DFT results

Within r2SCAN+rVV10, Ta2PtS5 [Cmcm] is found to have a mean Bader charge on platinum atoms of -0.28 e, a mean Bader charge on tantalum atoms of 2.08 e and a mean Bader charge on sulfur atoms of -0.78 e. BaRhGa [P4/nmm] was studied in r2SCAN+rVV10, where its solar-weighted absorptance of an optically thick sample equals 48 %, its fraction of daylight transmitted by a 10-nm-thick film equals 29 %, its hyperbolic bandwidth equals 0.00 eV and its interband ε2 averaged over 800–2500 nm equals 30. Gd2GeAt2 [R-3m] was studied in r2SCAN+rVV10 shifted to the HSE06 gap, where its theoretical energy difference ΔE (absorption onset minus band gap) equals 0.29 eV, its direct absorption onset at α = 10 μm⁻¹ equals 0.90 eV, its direct-transition absorption coefficient α(589 nm) equals 23 per μm and its ideal solar cell efficiency for a 0.5 μm thick absorber with direct absorption only equals 13.3 %. Zr5Co2Bi2 [Cmce] was studied in r²SCAN, where its density of states at the Fermi energy including spin-orbit interaction equals 0.73 per eV per atom. Rb2FeF4 [I4/mmm] was studied in r2SCAN+U shifted to the HSE06 gap, where its long-wavelength refractive index equals 1.49, its electronic contribution to the dielectric constant equals 2.22, its n at 589 nm equals 1.50, its long-wavelength birefringence equals 0.001, its refractive-index anisotropy at 589 nm equals 0.001 and its Vd equals 74. Hf6NiBi2 [P-62m] was studied in r²SCAN, where its shear modulus equals 66.1 GPa, its E equals 168 GPa, its Poisson's ratio equals 0.27, its ρ equals 13.4 g cm⁻³, its bulk modulus equals 120 GPa and its universal elastic anisotropy index equals 0.17. CsCoNpSe3 [Cmcm] was studied in r2SCAN+rVV10, where its absolute value of the spin moment μS at the Co site (SOC included) equals 1.99 μB and its absolute value of the spin moment μS at the Np site (SOC included) equals 3.05 μB. CsIn2NpI6 [R3] was studied in r2SCAN+rVV10, where its volume equals 48.2 A^3/atom. Within r2SCAN+U, CuNi2F6 [P4_2/mnm] is found to have a n(Cu 3d) per atom summed over filled states of 9.1, an occupied Cu 3d band centre relative to the VBM of -3.20 eV, a n(Ni 3d) per atom summed over filled states of 8.1, an occupied Ni 3d band centre relative to the VBM of -1.98 eV, a n(F 2p) per atom summed over filled states of 5.7 and an occupied F 2p band centre relative to the VBM of -3.58 eV. The 99Ru Mössbauer effect in Sr2RuNbO6 [I4/m] was studied in r²SCAN, where its Ru isomer shift δ (vs. Ru metal) equals -0.51 mm/s, its Mössbauer quadrupole coupling of ruthenium equals -0.39 mm/s, its Ru-site Vzz equals -5.04 ×10²¹ V/m² and its asymmetry parameter of the electric field gradient at Ru equals 0.00. Within r²SCAN, CaNiCu2 [R3m] is found to have an intraband plasma frequency of 5.33 eV, a Fermi-surface rms average of vF of 6.61 ×10⁵ m/s, a ρ0 × λ of 12.1 ×10⁻¹⁶ Ω m², an ωp,min of 3.92 eV, a max. plasma freq. of 5.91 eV and a figure of merit ρλ along the optimal transport axis of 9.84 ×10⁻¹⁶ Ω m². CsAgBi2O4 [C2/m] was studied in r2SCAN+rVV10, where its Cs-site Vzz equals -22.1 ×10²¹ V/m², its asymmetry parameter of the electric field gradient at Cs equals 0.03, its size of the Cs NMR quadrupolar coupling CQ equals 1.83 MHz, its highest Cs NQR frequency equals 0.392 MHz, its Ag-site Vzz equals -27.2 ×10²¹ V/m² and its asymmetry parameter of the electric field gradient at Ag equals 0.04.